Computed values

Compound; Space group; Theory; Calculated VBM–CBM gap [eV]
trigonal ordered Hf₀.₅Zr₀.₅O; P321, no. 150; SCAN+rVV10; 0.0